Computed values

## monoclinic ZnTa2O6 (space group C2)
hybrid DFT (HSE06) results
transverse acoustic velocity vT in polycrystalline form: 2.748 km/s
elastic Debye temperature θD: 392.4 K

## Ba3SrCa4Sb4 (space group Amm2)
PET-OMat-S (machine-learned potential) results
transverse acoustic velocity vT in polycrystalline form: 2.152 km/s
elastic Debye temperature θD: 211.9 K